Calculated properties

1. ZB gallium(III) arsenide, Ca_i, in the lowest form on its migration path: r2SCAN (remark: this method missed its lab check) defect relaxation volume in charge state +2 at EF = E_VBM 29.1 Å3, Ω_rel for q = +2 with EF at the conduction-band minimum 64.6 Å3
2. sinoite (disilicon dinitride oxide), N_O-F_O pair, in its lowest form at each charge: HSE06 (remark: not checked against measurements) Ω_rel at q = 0 3.4 Å3, slope of the defect formation energy versus biaxial strain in the (001) plane (tensile positive) for charge state 0 -73 meV/%, dE_f/dε (uniaxial stress ∥ [100], tensile ε > 0, q = 0) -44 meV/%